{"formula": "Nb3Sb2Te5", "sg": "I-43m", "case": "niobium-site tantalum (TaNb), 1 in every 12 substituted", "xc": "hybrid DFT (HSE06)", "calculated largest gap near EF [eV]": 1.243, "calculated E_LUMO − E_HOMO [eV]": 1.243}
{"formula": "Cd2HgZnS4", "sg": "P-4m2", "case": "neutral zinc-on-mercury antisite (ZnHg), 32-atom simulation cell", "xc": "DFT (PBEsol)", "calculated largest gap near EF [eV]": 0.782, "calculated E_LUMO − E_HOMO [eV]": 0.782}